Computed values

PdNi2Al3 [P4/mmm] by MS0 (remark: doubtful: it includes the strain energy of another functional's geometry) -> formation energy per atom -0.80 eV per atom
Ag2Cu5 [I4/mmm] by vdW-DF2 (remark: doubtful: it includes the strain energy of another functional's geometry) -> formation energy per atom 0.15 eV per atom